* Sr3Ce2HfAs6 in C2/m: r2SCAN+rVV10 computed band gap 0.58 eV